When rhombohedral PbGeTe2 [#166] is calculated with r²SCAN+rVV10, the zz component of the Te electric-field-gradient tensor in its principal axis system is 0.017 ×10²¹ V/m² and the Te quadrupolar asymmetry parameter ηQ is 0.00.
When rhombohedral Sc8PTe3S3 [#166] is calculated with DFT-r2SCAN, the avg. Im ε_inter for λ from 800 to 2500 nm is 23.